{"formula": "Ga3Co4Mn", "sg": "R-3m, rhombohedral", "case": "-3.6% biaxial strain in the (0001) plane, other dimensions held", "xc": "r²SCAN", "avg. NN distance rNN [angstrom]": 2.379, "shortest Mn–neighbor distance in the first coordination shell [angstrom]": 2.399, "longest Mn–neighbour distance in the first coordination sphere [angstrom]": 2.490}
{"formula": "ZnAg2MgBa", "sg": "Imm2, orthorhombic", "xc": "GGA-PBEsol", "ρ(300 K) [μΩ cm]": 17.3}
{"formula": "ZnRh2Hf", "sg": "P4/mmm, tetragonal", "xc": "OFR2", "average volume per atom [Å3/atom]": 14.8}
{"formula": "In3AuBa", "sg": "I4mm, tetragonal", "xc": "GGA-PBEsol", "average volume per atom [Å3/atom]": 27.0}